First-principles data

[r²SCAN] Zr2Rh4Pd2B (I4/mmm, tetragonal): bulk modulus = 220 GPa